MgSbSe3 (space group R-3, No. 148) / PET-OMAD-S+D3(BJ) (machine-learned potential) / wavenumber of the lowest-lying optical phonon at the Brillouin zone centre (negative if imaginary): 47.75 cm^-1
AlBiLa2O6 (space group P4/mmm, No. 123) / r²SCAN+rVV10 / electronic density of states near the Fermi level (within about 0.2 eV): 0.099 states/eV per atom
Sn3Si4Ge7 (space group R3m, No. 160), biaxially strained by +1.5% in the (0001) plane, cell otherwise fixed / r2SCAN / strain energy Es: 5.561 meV per atom / direction-averaged in-plane stress σip (positive for tension): 2.367 GPa
Hf2LaNaO6 (space group P4/mmm, No. 123), at a pressure of 9 GPa / r2SCAN / calculated direct band gap: 4.389 eV
VHfS2Se2, sheet, +1% biaxial strain in its plane / LDA / electronic density of states near the Fermi level (within about 0.2 eV): 0.595 states/eV per atom / spin polarisation near the Fermi level: 83.26 % / largest local spin magnetic moment μ_spin: 1.032 μ_B
2H-copper gallium oxide (space group P63/mmc, No. 194) / PBEsol / c33: 499.3 GPa / c44: 31.04 GPa / Poisson's ratio (Voigt–Reuss–Hill average): 0.334 / longitudinal acoustic velocity (polycrystalline average): 6.311 km/s / transverse wave speed cT in a polycrystalline solid: 3.149 km/s / Debye temperature (elastic): 474.5 K
ordered Ga0.5Al0.5P (space group P3m1, No. 156), -2% uniaxial deformation along [11-20] / PBEsol / average lateral strain: 0.473 %
W2Nb4C3 (space group C2/m, No. 12) / LAK (remark: doubtful: it includes the strain energy of another functional's geometry) / formation enthalpy: -0.40 eV atom⁻¹